First-principles data

According to r²SCAN, Rb3CaIO6 in R-3c, rhombohedral has a magnetic moment per atom of 0.00 μB per atom. According to r²SCAN, Cs2PdS in P63/mmc, hexagonal has a magnetic moment per atom of 0.00 μB per atom.